We ran PBEsol on ZrRhNiIn (space group No. 216) and found that its lowest optical phonon at the zone centre (negative if imaginary) is 112.8 cm⁻¹.
We ran r2SCAN on disilicon dinitride oxide (space group No. 36) and found that its elastic Debye temperature is 870.7 K.
When MgPbAsP (space group No. 24) is calculated with LDA, the formation energy is -0.14 eV/atom.
We ran LDA on Ti$_{4}$C$_{5}$ (space group No. 87) and found that its formation energy is -0.04 eV/atom.
When Sr$_{4}$N$_{2}$HI (space group No. 166) is calculated with PBE0+SOC, the bulk modulus is 44 GPa.
When Sr$_{2}$SeTe (space group No. 123) is calculated with GLLB-SC, the theoretical band gap is 3.83 eV.
When RbKAs$_{2}$F$_{8}$ (space group No. 5) is calculated with SevenNet-l3i5 (machine-learned potential), the formation energy is -2.47 eV/atom.
When Ti$_{3}$MoRu$_{2}$ (space group No. 65) is calculated with r2SCAN, the volume is 14.8 Å³/atom.
When SrNiAlGe$_{2}$ (space group No. 107) is calculated with r2SCAN, the phonon-limited resistivity at 300 K is 17.8 μΩ cm.
We ran r2SCAN on 2-manganese tetraphosphide and found that its lowest optical phonon at the zone centre (negative if imaginary) is 173.1 cm⁻¹.
When KSnH (space group No. 11) is calculated with PBEsol (remark: without LO-TO splitting), the highest zone-center phonon frequency is 1464 cm-1.
When InGa$_{5}$Sb$_{6}$ (space group No. 156) is calculated with LDA (remark: doubtful: it includes the strain energy of another functional's geometry), the formation energy is -0.11 eV/atom.
We ran r2SCAN on TlMgRhI$_{6}$ (space group No. 149) and found that its formation energy is -0.85 eV/atom.
When ReWS$_{3}$Se (space group No. 156) is calculated with rVV10, the bulk modulus is 52 GPa.
When Ni8Sn (space group I4/mmm) (-3% biaxial strain in the (001) plane) is calculated with r2SCAN, the lattice constant a is 7.345 Å, the lattice constant c is 3.713 Å, the density is 9.752 g/cm³, the mean distance to the nearest neighbour is 2.384 Å, the shortest distance from Ni to its first shell of neighbours is 2.333 Å and the longest distance from Ni to its first shell of neighbours is 2.582 Å.
When SnSi3 (space group R3m) (+0.8% biaxial strain in the (0001) plane) is calculated with GW (G0W0 from HSE06), the theoretical band gap is 0.86 eV.
When RbLi2YCl6 (space group R-3) (under 6 GPa) is calculated with revM06, the theoretical band gap is 8.48 eV.
When HfTiS$_{2}$Se$_{2}$ (space group No. 1) is calculated with PET-OMAD-S+D3(BJ) (machine-learned potential), the highest zone-centre vibration of the computed cell is 339.8 cm⁻¹.
When Fr$_{2}$CuCl$_{5}$ (space group No. 123) is calculated with HSE06, the net magnetic moment is 0.12 μB/atom.
When L12 TaIr$_{3}$ (at a pressure of 8 GPa) is calculated with rev-vdW-DF2, the density of states within about 0.2 eV of the Fermi level is 0.346 states/eV per atom and the mean Fermi velocity is 6.348 10⁵ m/s.
We ran r2SCAN on lithium platinate (space group No. 12) (at a pressure of 5 GPa) and found that its volume is 8.9 Å³/atom.
When KNbO3 (space group P4mm) is calculated with DD-r²SCANH, the theoretical smallest direct gap is 4.457 eV.
When TiCu (space group No. 47) (at the lattice parameters of TiIr) is calculated with SOGGA, the density of states within about 0.4 eV of the Fermi level is 1.233 states/eV per atom, the spin polarisation near the Fermi level is 7.89 % and the largest spin moment on one atom is 0.572 μB.
When Cu3K2RbCl6 (space group No. 12) is calculated with HSE06 (remark: doubtful: it includes the strain energy of another functional's geometry), the energy of mixing from KCuCl2 and RbCuCl2 in the R-3m structure is 0.162 meV/atom.
When Ca$_{4}$SSe$_{3}$ (space group No. 47) is calculated with r2SCAN, the theoretical smallest direct gap is 2.537 eV.
We ran PET-OMat-S (machine-learned potential) on dititanium carbide (space group No. 136) and found that its volume is 13.2 Å³/atom.
When MgCd2SSe2 (space group P3m1) is calculated with PBEsol, the theoretical band gap is 0.17 eV.
We ran HSE06 on CuGaI$_{4}$ (space group No. 82) (at a pressure of 0.5 GPa) and found that its change in volume is -6.940 %.
When RbPbIrH$_{6}$ (space group No. 216) is calculated with PBEsol (remark: without LO-TO splitting), the highest zone-center phonon frequency is 1984 cm-1.
When Au$_{4}$AgIn (space group No. 12) is calculated with PET-OMat-S (machine-learned potential), the formation energy is -0.11 eV/atom.
We ran PBEsol on Ba2SrMg (space group F-43m) and found that its formation energy is 0.03 eV/atom.
When wurtzite BeSe (space group P63mc) is calculated with PBEsol, the volume is 16.8 Å³/atom.